Computed values

According to DFT-r2SCAN, LaMnSi [P4/nmm] has a log moment slope with log volume of 0.48 and a hydrostatic bulk modulus of 58.8 GPa.

According to DFT-r2SCAN, InMn2Zr2 [Cmmm] has a log moment slope with log volume of 0.66 and a hydrostatic bulk modulus of 86.3 GPa.

According to DFT-r2SCAN, Sc4Mg3Al [P4/mmm] has a log moment slope with log volume of 0.83 and a hydrostatic bulk modulus of 57.0 GPa.

At the DFT-r2SCAN level, Al2Fe5Ga [I4/mmm] shows a log moment slope with log volume of 0.89 and a hydrostatic bulk modulus of 113 GPa.